According to HSE06, oxygen vacancy in 1:1:1 amorphous In-Ga-Mg oxide (In:Ga:Mg cation ratio) (Fermi level at the conduction band edge, relative to ½O2) (remark: a learned potential made the glass; not checked against measurements; at some sites another trap is over 1 eV lower) has a σ(E_f) over sites, q = 0 of 0.46 eV.

According to DD-PBE0, oxygen vacancy in amorphous In–Sn–O (In:Sn = 9:1) (Fermi level at the conduction band edge, relative to ½O2) (remark: a learned potential made the glass; not checked against measurements; some of its traps are shallow in r2SCAN, and may ionise in a larger cell; at some sites another trap is over 1 eV lower) has a σ(E_f) over sites, q = 0 of 0.55 eV.